When Zn2SbBr (P-4m2) is calculated with PET-OMAD-S (machine-learned potential) (remark: without LO-TO splitting), the maximum zone-center phonon frequency (no LO-TO splitting) is 248 1/cm.

We ran LDA on Ba2SrY (Pmmm) (remark: without LO-TO splitting) and found that its maximum zone-center phonon frequency (no LO-TO splitting) is 113 1/cm.